[HSE] Ni0.75Mg0.25O (space group Fm-3m), random alloy: calculated band gap = 4.68 eV